Computed values

r²SCAN gives tetragonal Ti2NbSb (P4/mmm) (constrained to the Hf2NbSb lattice) a density of states within about 0.2 eV of the Fermi energy of 0.895 states/eV per atom and an average v_F of 2.883 10⁵ m/s.